DFT results

r²SCAN+rVV10 run on L12 Pt3Sn (#221) finished: net magnetic moment μ = 0.0 Bohr magnetons per atom
r²SCAN run on orthorhombic LuOF (#70) finished: net magnetic moment μ = 0.0 Bohr magnetons per atom
r²SCAN run on trigonal Ba5CaO6 (#164) finished: net magnetic moment μ = 0.0 Bohr magnetons per atom
r²SCAN run on Nb5GaSn3 (P63/mcm) finished: net magnetic moment μ = 0.0 Bohr magnetons per atom
r²SCAN run on tetragonal ordered Mg0.75Hg0.25Pt (#123) finished: net magnetic moment μ = 0.0 Bohr magnetons per atom
r²SCAN run on tetragonal Lu4Pd3 (#139) finished: net magnetic moment μ = 0.0 Bohr magnetons per atom
r²SCAN run on orthorhombic ordered RhSn0.5Si0.5 (#59) finished: net magnetic moment μ = 0.0 Bohr magnetons per atom
r²SCAN+D4 run on baddeleyite-type ScOF finished: net magnetic moment μ = 0.0 Bohr magnetons per atom
r²SCAN run on orthorhombic YTeS (#64) finished: net magnetic moment μ = 0.0 Bohr magnetons per atom
r²SCAN+rVV10 run on tetragonal NaSrRhSi (#129) finished: net magnetic moment μ = 0.0 Bohr magnetons per atom
r²SCAN run on tetragonal LaIrP (#109) finished: net magnetic moment μ = 0.0 Bohr magnetons per atom
r²SCAN run on trigonal YCu2InP2 (#164) finished: net magnetic moment μ = 0.0 Bohr magnetons per atom
r²SCAN run on CsHg (R-3m) finished: net magnetic moment μ = 0.0 Bohr magnetons per atom
r²SCAN run on monoclinic Y2Be2SiO7 (#4) finished: net magnetic moment μ = 0.0 Bohr magnetons per atom
r²SCAN run on monoclinic Co2Ni4Zn3 (#10) finished: net magnetic moment μ = 0.0 Bohr magnetons per atom
r²SCAN run on tetragonal Hf2PdH2 (#139) finished: net magnetic moment μ = 0.0 Bohr magnetons per atom
r²SCAN run on MgNi3B (Pm-3m) finished: net magnetic moment μ = 0.1 Bohr magnetons per atom
r²SCAN run on tetragonal Rh3Ga3Ge4 (#121) finished: net magnetic moment μ = 0.0 Bohr magnetons per atom
r²SCAN run on Heusler Ni2TiGa (Fm-3m) finished: net magnetic moment μ = 0.0 Bohr magnetons per atom
rev-vdW-DF2 run on rhombohedral K2CuScCl6 (#146) finished: net magnetic moment μ = 0.0 Bohr magnetons per atom
r²SCAN run on monoclinic Cu2ScAlO4 (#12) finished: net magnetic moment μ = 0.0 Bohr magnetons per atom
r²SCAN+rVV10 run on rhombohedral LaHCl (#166) finished: net magnetic moment μ = 0.0 Bohr magnetons per atom
r²SCAN+rVV10 run on tetragonal LaZrAs (#139) (remark: the magnetic order is undecided) finished: net magnetic moment μ = 0.0 Bohr magnetons per atom
r²SCAN run on half-Heusler LuPdSb finished: net magnetic moment μ = 0.0 Bohr magnetons per atom
r²SCAN run on orthorhombic Pr2FeCoSi6 (#38) (remark: 4f moments left out) finished: net magnetic moment μ = 0.0 Bohr magnetons per atom
r²SCAN+rVV10 run on orthorhombic LaLuAl2O6 (#31) finished: net magnetic moment μ = 0.0 Bohr magnetons per atom
r²SCAN run on orthorhombic Tb6Ni2Sn (#71) (remark: 4f moments left out) finished: net magnetic moment μ = 0.0 Bohr magnetons per atom